formula & case & functional & remark & harmonic wavenumber [cm-1] \\
\hline
Mo(110)-(2×1)-O with O in threefold hollows at half-monolayer coverage & band of the bend of SH bonded to three Mo (the higher in wavenumber of 2 such; one mode per cell) at the reacting site after the step H2S → SH* + H* (H2S dissociates at a bond to H), computational cell 1.1 nm² in area & rev-vdW-DF2 & such values missed their lab check in r2SCAN+rVV10; the product may have lower forms & 569 \\